Computed values

According to r2SCAN meta-GGA, orthorhombic ordered Mg0.25Zn0.75O [Pmn21] has an atomic volume of 11.8 A^3/atom.